With phonons alone in r2SCAN, at 300 K, we obtain for Ti₂AlC MAX phase a mean free path of electrons at 300 K in r2SCAN, with any correction for spin-orbit coupling of 15.6 nm and a phonon-limited resistivity at 300 K of 11.24 μΩ cm. In experiments on Ti2AlC (P63/mmc), the resistivity is 22.7 μΩ cm (ceramic).

Calculations on Ti₃TaN₄ in Pm-3m with the Boltzmann equation for a metal (on r2SCAN's electron-phonon coupling, with PBEsol's spin-orbit correction) yield a mean free path of electrons at 300 K in r2SCAN, with any correction for spin-orbit coupling of 2.4 nm, a phonon-limited resistivity at 300 K of 23.84 μΩ cm, a resistivity at 300 K of a square wire 8 nm wide in r2SCAN, with any correction for spin-orbit coupling of 28.1 μΩ cm, a Drude lifetime of the electrons at 300 K in r2SCAN, with any correction for spin-orbit coupling of 2.8 fs, a ratio of the highest to the lowest resistivity by direction in r2SCAN, with any correction for spin-orbit coupling of 1.00 and a phonon-limited resistivity at 300 K along the best direction in r2SCAN, with any correction for spin-orbit coupling of 23.84 μΩ cm.

With phonons alone in r2SCAN, at 300 K, we obtain for La₂O in P4/mmm a mean free path of electrons at 300 K in r2SCAN, with any correction for spin-orbit coupling of 1.9 nm and a phonon-limited resistivity at 300 K in r2SCAN, with any correction for spin-orbit coupling of 57.24 μΩ cm.

With phonons alone in r2SCAN, at 300 K, we obtain for Ba₂C₁₂HF in P-6m2 a mean free path of electrons at 300 K in r2SCAN, with any correction for spin-orbit coupling of 18.9 nm and a phonon-limited resistivity at 300 K in r2SCAN, with any correction for spin-orbit coupling of 10.09 μΩ cm.

With phonons alone in r2SCAN, at 300 K, we obtain for YNbB₄ in Pmmm a mean free path of electrons at 300 K in r2SCAN, with any correction for spin-orbit coupling of 19.1 nm and a phonon-limited resistivity at 300 K in r2SCAN, with any correction for spin-orbit coupling of 14.70 μΩ cm.

With phonons alone in r2SCAN, at 300 K, we obtain for Pd6Ag5Zn in Immm a mean free path of electrons at 300 K in r2SCAN, with any correction for spin-orbit coupling of 59.5 nm and a phonon-limited resistivity at 300 K in r2SCAN, with any correction for spin-orbit coupling of 2.63 μΩ cm.

Calculations on NiAs-type AlAs in P6₃/mmc with phonons alone in r2SCAN, at 300 K yield a mean free path of electrons at 300 K in r2SCAN, with any correction for spin-orbit coupling of 9.8 nm and a phonon-limited resistivity at 300 K of 38.65 μΩ cm.

Calculations on Ca4YScN4 in P2/m with phonons alone in r2SCAN, at 300 K yield a mean free path of electrons at 300 K in r2SCAN, with any correction for spin-orbit coupling of 52.3 nm and a phonon-limited resistivity at 300 K in r2SCAN, with any correction for spin-orbit coupling of 8.75 μΩ cm.